Calculated properties

* ZrAuCu [I4mm], (100) surface, 8.5 Å film: LDA work function 4.31 eV
* tetragonal LaAu2Ag2 (100) [I4/mmm], 4.0 Å film: GGA-PBEsol work function 4.10 eV
* Zr2Ti2BiSb [I4mm], (100) surface, 4.0 Å film: LDA work function 3.48 eV
* Ba2Au2Sn [Immm], (010) surface, 12.8 Å film: r²SCAN+SOC work function 3.23 eV
* La5AgZn4, (110) film, about 8 Å thick, with Li for the outermost Ag: GGA-PBEsol work function 3.18 eV
* trigonal Ru3RhPt2 (11-20) [P3m1], 4.1 Å film: r²SCAN work function 4.77 eV
* tetragonal ZrAu2 (110) [I4/mmm], 10.0 Å film: r²SCAN work function 4.38 eV
* monoclinic Ir8Rh2Co (001) [C2/m], 11.6 Å film: r²SCAN+rVV10 work function 4.97 eV
* trigonal TiNb2Ru3 (10-10) [P-3m1], 11.4 Å film: GGA-PBEsol work function 3.99 eV
* cubic ScPtAgIn (110) [F-43m], 7.0 Å film: r²SCAN work function 4.21 eV
* monoclinic Ni2Cu (100) [C2/c], 9.5 Å film: GGA-PBEsol work function 4.70 eV
* trigonal PdCuSn2 (11-20) [P-3m1], 6.1 Å film: r²SCAN+SOC work function 4.25 eV
* rhombohedral Co3Ga2Al2 (10-11) [R-3m], 10.2 Å film: BEEF-vdW work function 4.24 eV
* trigonal MnNi3Zn2 (10-10) [P-3m1], 3.5 Å film: HSE12 work function 3.92 eV
* cubic TaMoNiAl (110) [F-43m], 8.7 Å film: HISS work function 4.51 eV
* tetragonal AuCu3Al2 (001) [I41/amd], 11.5 Å film: HSE work function 4.52 eV
* orthorhombic platinum silicide (110), 6.1 Å film: r²SCAN work function 4.95 eV [measured: PtSi (Pnma): work function 4.97 eV]
* tetragonal AgCu2Al2 (100) [P4/mbm], 7.1 Å film: HSE work function 4.52 eV
* TiW2NbO8 [Cmm2], (100) surface, 10.1 Å film: HSE work function 3.85 eV
* orthorhombic SrLaCo (001) [Cmcm], 9.8 Å film: r²SCAN work function 2.19 eV
* tetragonal Hf2MnIn (110) [P4/mmm], 8.9 Å film: LDA work function 4.21 eV
* tetragonal Ba3SrCa2 (110) [P4/mmm], 6.6 Å film: r²SCAN work function 2.29 eV
* tetragonal SrCuGe (100) [I41md], 8.6 Å film: optB88-vdW work function 3.31 eV
* tetragonal AlSnS2 (100) [I4/mcm], 15.6 Å film: GGA-PBEsol work function 4.08 eV